Task: estimate the DFT (r2SCAN) result for monoclinic AgAuAl2O4 (space group C2/m, #12).
Answer: electron band mass 0.65 mₑ

Q: What does r2SCAN+rVV10 give for a sheet of CaPb2O2Cl2 (space group C2/m) (1 layer)?
A: The electron band mass is 0.44 mₑ.

Task: estimate the DFT (r2SCAN) result for orthorhombic ordered RbLiZn0.5Cd0.5Se2 (space group C222, #21).
Answer: electron band mass 0.22 mₑ

Q: What does DFT (r2SCAN) give for monoclinic Mg4NiO5 (space group C2/m, #12) (remark: doubtful)?
A: The electron band mass is 3.12 mₑ.

Q: What does DFT (LDA) give for orthorhombic GaAlBAs3 (space group Imm2, #44) (remark: doubtful)?
A: The electron band mass is 0.34 mₑ.

Task: estimate the TASK result for tetragonal LiCd2GaSe4 (space group I-42m, #121).
Answer: electron band mass 0.23 mₑ

Task: estimate the DFT (PBEsol) result for monoclinic CsClF2 (space group C2/m, #12).
Answer: electron band mass 1.46 mₑ

Task: estimate the GLLB-SC result for 3R-MoS2 (space group R3m).
Answer: electron band mass 0.66 mₑ
When MoS2 (P63/mmc) is measured, the electron mass is 0.85 m_e (approximate, electron-doped surface layer, density of order 1e13 cm-2, ARPES).